At the HSE06 ΔSCF on r²SCAN+rVV10 geometries level, a C atom (in C6H18N3Si; bonded to 3 H and N; one of 6 alike) of the adsorbed product of the step O-H* + SiH(NMe2)3 → O-Si(NMe2)3* + H2 on α-cristobalite SiO2(101) surface with 4.9 single silanol groups per nm² (coverage = 0.61/nm2) (remark: not checked against measurements; the product may have lower forms) shows a C 1s CLS (ref.: C bonded to 3 H and N in SiH(NMe2)3 gas) of 0.09 eV.